Calculated properties

Formula & Space group & Case & Functional & Remark & Result \\
\hline
NiAl & Pm-3m & Zn migration by the vacancy mechanism, on Al's site, paired with a vacancy of Al & RPBE on r2SCAN geometries & not checked against measurements; an upper bound; activation energies built on it missed their lab check & migration barrier (in all three dimensions) 1.80 eV; top of the highest hop in which the guest moves (above the lowest guest-vacancy pair) 1.58 eV \\
OH-covered a-InGaZnO$_4$ with 6.9 OH nm⁻² & - & reaction O-H* + O-AlMeCl* → (O)2AlCl* + CH4 (later ligand exchange; following O-H* + AlMe2Cl → O-AlMeCl* + CH4; the grafted Al is bonded to one O and one OH of the surface), surface supercell of 1.16 nm² & RPBE//r2SCAN+rVV10 & not checked against measurements; one patch of a glass that a learned potential made & reaction energy (to the separated products) -0.12 eV; reaction energy (to the separated products, at the best site found) -0.39 eV; reaction energy (to the adsorbed products, before desorption) 0.05 eV; desorption energy of the gaseous product -0.16 eV \\
gas-phase dissociative electron attachment e⁻ + PH(NMe2) → PH⁻ + NMe2 & - & - & r2SCAN-D4//ωB97X-D3(BJ) & not checked against measurements & thermochemical threshold energy at 0 K 1.76 eV \\
gaseous SiEt(OMe)2 & - & name: ethyldimethoxosilicon & ωB97M-V without VV10//ωB97X-D3(BJ) & not checked against measurements & mean static electronic polarizability 13.5 Å³ \\